Computed values

Calculations on AgCu3In4Te8 (space group P1, #1) with HSE06 with spin-orbit coupling where it matters, at 300 K yield a m*_DOS,h (HSE06) of 0.54 mₑ.
With HSE06 with spin-orbit coupling where it matters, at 300 K, we obtain for MgCd4Te5 (space group I-4m2, #119) a m*_DOS,h (HSE06) of 0.73 mₑ.
With HSE06 with spin-orbit coupling where it matters, at 300 K, we obtain for ZnBeTe2 (space group P-4m2, #115) a m*_DOS,h (HSE06) of 0.37 mₑ.
With HSE06 with spin-orbit coupling where it matters, at 300 K, we obtain for pyrite platinum pernitride a m*_DOS,h (HSE06) of 1.60 mₑ.
Calculations on Cu2MgSnTe4 (space group I-42m, #121) with HSE06 with spin-orbit coupling where it matters, at 300 K yield a m*_DOS,h (HSE06) of 0.68 mₑ.
Calculations on SnGe7Te8 (space group R3m, #160) with HSE06 with spin-orbit coupling where it matters, at 300 K yield a m*_DOS,h (HSE06) of 0.33 mₑ.
Calculations on ZnSnSbP (space group Cc, #9) with HSE06 with spin-orbit coupling where it matters, at 300 K yield a m*_DOS,h (HSE06) of 0.29 mₑ.
Calculations on Ga7AlAs8 (space group F-43m, #216) with HSE06 with spin-orbit coupling where it matters, at 300 K yield a m*_DOS,h (HSE06) of 0.63 mₑ.
With HSE06 with spin-orbit coupling where it matters, at 300 K, we obtain for InSiS3 (space group R-3) a m*_DOS,h (HSE06) of 1.84 mₑ.
Calculations on Zn5In2Te8 (space group I-4m2, #119) with HSE06 with spin-orbit coupling where it matters, at 300 K yield a m*_DOS,h (HSE06) of 0.56 mₑ.
With HSE06 with spin-orbit coupling where it matters, at 300 K, we obtain for Cu2MgSiTe4 (space group I-42m, #121) a m*_DOS,h (HSE06) of 0.59 mₑ.
With HSE06 with spin-orbit coupling where it matters, at 300 K, we obtain for antifluorite magnesium germanide (space group Fm-3m, #225) a m*_DOS,h (HSE06) of 0.78 mₑ.
With HSE06 with spin-orbit coupling where it matters, at 300 K, we obtain for B4C (boron carbide) (space group Cm, #8) a m*_DOS,h (HSE06) of 0.62 mₑ.
Calculations on ThRu2P2 (space group Pnma, #62) with HSE06 with spin-orbit coupling where it matters, at 300 K yield a m*_DOS,h (HSE06) of 1.26 mₑ.
Calculations on CuCdGaS3 (space group Cm, #8) with HSE06 with spin-orbit coupling where it matters, at 300 K yield a m*_DOS,h (HSE06) of 1.93 mₑ.
With HSE06 with spin-orbit coupling where it matters, at 300 K, we obtain for Ag2CdGeTe3Se (space group Cm, #8) a m*_DOS,h (HSE06) of 0.35 mₑ.
Calculations on defect chalcopyrite CdAl2Te4 (space group I-4, #82) with HSE06 with spin-orbit coupling where it matters, at 300 K yield a m*_DOS,h (HSE06) of 0.57 mₑ.
Calculations on BaErCuS3 (space group Cmcm) with HSE06 with spin-orbit coupling where it matters, at 300 K (remark: without spin-orbit coupling) yield a m*_DOS,h (HSE06) of 0.87 mₑ.
With HSE06 with spin-orbit coupling where it matters, at 300 K, we obtain for cubic gallium(III) nitride a m*_DOS,h (HSE06) of 2.42 mₑ.
With HSE06 with spin-orbit coupling where it matters, at 300 K, we obtain for SrSn3Se4 (space group Pm) a m*_DOS,h (HSE06) of 0.41 mₑ.
With HSE06 with spin-orbit coupling where it matters, at 300 K, we obtain for RhSbS (space group P213, #198) a m*_DOS,h (HSE06) of 1.28 mₑ.
Calculations on Ag3PSe4 (space group Pmn21) with HSE06 with spin-orbit coupling where it matters, at 300 K yield a m*_DOS,h (HSE06) of 2.30 mₑ.
Calculations on Al2SiTe (space group I-42d) with HSE06 with spin-orbit coupling where it matters, at 300 K yield a m*_DOS,h (HSE06) of 0.44 mₑ.
With HSE06 with spin-orbit coupling where it matters, at 300 K, we obtain for BaCu2S2 (space group I4/mmm) a m*_DOS,h (HSE06) of 2.34 mₑ.